Calculations on a surface Zn atom (bonded to 4 O; 2.6 Å below the adsorbate-free surface's top heavy atom; one of 2 alike) beside reacted SiMe3Cl (split into C3H9Si (on O) and Cl (on In)) on amorphous InGaZnO4 with 6.9 OH per nm² (coverage 0.86 per nm²) with HSE06 ΔSCF on r²SCAN+rVV10 geometries (remark: its lab check passed, but had no case like this; one small patch, and a learned potential made the glass; the surface is metastable, as it has a lower form; its calibration, in a metal, may not carry over; other products may be lower) yield a binding energy E_b of the zinc 2p3/2 level with respect to the vacuum level of the surface without adsorbates (calibrated to one measured line) of 1026.25 eV.

With PBEsol ΔSCF on r²SCAN+rVV10 geometries, we obtain for a surface Zn atom (bonded to 5 O; 1.1 Å below the adsorbate-free surface's top heavy atom; one of 2 alike) beside intact adsorbed aniline on hydroxylated (0001) surface of wurtzite ZnO with 5.6 bridging OH groups per nm² (coverage 0.92 × 10¹⁴ cm⁻²) (remark: the slab has an unscreened polarization field; the slab's own field lowers the top's lines by roughly 0.2 eV against the substrate's; its calibration, in a metal, may not carry over; a bond of the surface opens) a binding energy E_b of the zinc 2p3/2 level with respect to the vacuum level of the surface without adsorbates (calibrated to one measured line) of 1024.00 eV.